First-principles data

compound & symmetry & functional & remark & result \\
\hline
AuPS2 & Pm, #6 & r2SCAN+rVV10 and r2SCAN & signs depend on the cell's orientation & piezoelectric stress coefficient (e11) 0.12 C/m²; piezoelectric stress coefficient (e12) -0.11 C/m²; piezoelectric stress coefficient (e13) -0.03 C/m²; piezoelectric stress coefficient (e15) 0.09 C/m²; piezoelectric stress coefficient (e24) 0.00 C/m²; piezoelectric stress coefficient (e26) 0.33 C/m² \\
BaZnTe2O7 & Ama2 & r2SCAN & signs depend on the cell's orientation & piezoelectric stress coefficient (e15) -0.04 C/m²; piezoelectric stress coefficient (e24) -0.10 C/m²; piezoelectric stress coefficient (e31) -0.35 C/m²; piezoelectric stress coefficient (e32) -0.05 C/m²; piezoelectric stress coefficient (e33) 0.56 C/m² \\
V3MoO6 & R3 & PBEsol+U & signs depend on the cell's orientation & piezoelectric stress coefficient (e11) 0.21 C/m²; piezoelectric stress coefficient (e14) -0.71 C/m²; piezoelectric stress coefficient (e15) -0.07 C/m²; piezoelectric stress coefficient (e22) -0.11 C/m²; piezoelectric stress coefficient (e31) -0.38 C/m²; piezoelectric stress coefficient (e33) -0.48 C/m² \\
AgGa3As2Se2 & P-4m2 & r2SCAN & signs depend on the cell's orientation & piezoelectric stress coefficient (e15) 0.02 C/m²; piezoelectric stress coefficient (e31) -0.03 C/m² \\
Ba6Ni5O15 & R32, #155 & PBEsol+U & signs depend on the cell's orientation & piezoelectric stress coefficient (e11) 0.22 C/m²; piezoelectric stress coefficient (e14) 0.04 C/m² \\
h-InO3Tb & - & r2SCAN & signs depend on the cell's orientation & piezoelectric stress coefficient (e15) 0.01 C/m²; piezoelectric stress coefficient (e31) -0.04 C/m²; piezoelectric stress coefficient (e33) 0.01 C/m² \\
K2Be2Si6O15 & Cmc21 & r2SCAN & signs depend on the cell's orientation & piezoelectric stress coefficient (e15) 0.02 C/m²; piezoelectric stress coefficient (e24) 0.22 C/m²; piezoelectric stress coefficient (e31) -0.01 C/m²; piezoelectric stress coefficient (e32) 0.06 C/m²; piezoelectric stress coefficient (e33) -0.10 C/m² \\
SrGeS2 & Pm & r2SCAN & signs depend on the cell's orientation & piezoelectric stress coefficient (e11) 0.30 C/m²; piezoelectric stress coefficient (e12) -0.36 C/m²; piezoelectric stress coefficient (e13) 0.02 C/m²; piezoelectric stress coefficient (e15) -0.19 C/m²; piezoelectric stress coefficient (e24) -0.31 C/m²; piezoelectric stress coefficient (e26) -0.26 C/m² \\
B2BaGeS6 & P1, #1 & r2SCAN & signs depend on the cell's orientation & piezoelectric stress coefficient (e11) -0.03 C/m²; piezoelectric stress coefficient (e12) 0.16 C/m²; piezoelectric stress coefficient (e13) -0.08 C/m²; piezoelectric stress coefficient (e14) -0.05 C/m²; piezoelectric stress coefficient (e15) -0.02 C/m²; piezoelectric stress coefficient (e16) -0.25 C/m² \\
ordered BeGeAs0.5P1.5 & C2, #5 & r2SCAN & signs depend on the cell's orientation & piezoelectric stress coefficient (e14) 0.07 C/m²; piezoelectric stress coefficient (e16) -0.12 C/m²; piezoelectric stress coefficient (e21) -0.15 C/m²; piezoelectric stress coefficient (e22) -0.02 C/m²; piezoelectric stress coefficient (e23) 0.07 C/m²; piezoelectric stress coefficient (e25) 0.09 C/m² \\
ordered ZnSe0.25S0.75 & P-43m, #215 & r2SCAN & signs depend on the cell's orientation & piezoelectric stress coefficient (e14) -0.09 C/m² \\
LuO9P3 & Cc, #9 & r2SCAN & signs depend on the cell's orientation & piezoelectric stress coefficient (e31) 0.00 C/m²; piezoelectric stress coefficient (e32) 0.06 C/m²; piezoelectric stress coefficient (e33) -0.07 C/m²; piezoelectric stress coefficient (e35) -0.07 C/m² \\
BO7PZn3 & Cm, #8 & r2SCAN & signs depend on the cell's orientation & piezoelectric stress coefficient (e31) -0.63 C/m²; piezoelectric stress coefficient (e32) -0.20 C/m²; piezoelectric stress coefficient (e33) 0.15 C/m²; piezoelectric stress coefficient (e35) 0.21 C/m² \\
CuLi2Sb & F-43m, #216 & r2SCAN & signs depend on the cell's orientation & piezoelectric stress coefficient (e14) -0.61 C/m² \\
BaCoF4 & Cc, #9 & PBEsol+U & signs depend on the cell's orientation & piezoelectric stress coefficient (e31) 0.05 C/m²; piezoelectric stress coefficient (e32) 0.12 C/m²; piezoelectric stress coefficient (e33) 0.42 C/m²; piezoelectric stress coefficient (e35) 0.02 C/m² \\
ordered Sn0.5Ge0.5Se2 & P-42c, #112 & r2SCAN+rVV10 and r2SCAN & signs depend on the cell's orientation & piezoelectric stress coefficient (e14) 0.03 C/m²; piezoelectric stress coefficient (e36) 0.11 C/m² \\
ordered MgSe0.5S0.5 & P-4m2, #115 & r2SCAN & signs depend on the cell's orientation & piezoelectric stress coefficient (e15) 0.26 C/m²; piezoelectric stress coefficient (e31) 0.26 C/m² \\
AlB4BiGa2O12 & C2, #5 & r2SCAN & signs depend on the cell's orientation & piezoelectric stress coefficient (e34) -0.45 C/m²; piezoelectric stress coefficient (e36) 0.11 C/m² \\
CaMo2O7 & P2_1, #4 & r2SCAN & signs depend on the cell's orientation & piezoelectric stress coefficient (e14) -0.01 C/m²; piezoelectric stress coefficient (e16) 0.15 C/m²; piezoelectric stress coefficient (e21) 0.12 C/m²; piezoelectric stress coefficient (e22) 0.04 C/m²; piezoelectric stress coefficient (e23) 0.19 C/m²; piezoelectric stress coefficient (e25) 0.00 C/m² \\
WOBr4 & I4 & r2SCAN+rVV10 and r2SCAN & signs depend on the cell's orientation & piezoelectric stress coefficient (e14) 0.00 C/m²; piezoelectric stress coefficient (e15) 0.05 C/m²; piezoelectric stress coefficient (e31) 0.00 C/m²; piezoelectric stress coefficient (e33) 2.06 C/m² \\
As2O8ScY & I-4m2, #119 & r2SCAN & signs depend on the cell's orientation & piezoelectric stress coefficient (e15) 0.27 C/m²; piezoelectric stress coefficient (e31) 0.00 C/m² \\
ordered Sr0.5Ca0.5As & P-62m, #189 & r2SCAN+rVV10 and r2SCAN & signs depend on the cell's orientation & piezoelectric stress coefficient (e11) -0.11 C/m² \\
CdClK4O15V5 & P4, #75 & r2SCAN & signs depend on the cell's orientation & piezoelectric stress coefficient (e14) 0.15 C/m²; piezoelectric stress coefficient (e15) 0.29 C/m²; piezoelectric stress coefficient (e31) 0.18 C/m²; piezoelectric stress coefficient (e33) 0.54 C/m² \\
CaF12Sb2 & C2, #5 & r2SCAN+rVV10 and r2SCAN & signs depend on the cell's orientation & piezoelectric stress coefficient (e14) 0.06 C/m²; piezoelectric stress coefficient (e16) 0.08 C/m²; piezoelectric stress coefficient (e21) 0.08 C/m²; piezoelectric stress coefficient (e22) -0.08 C/m²; piezoelectric stress coefficient (e23) -0.01 C/m²; piezoelectric stress coefficient (e25) -0.08 C/m² \\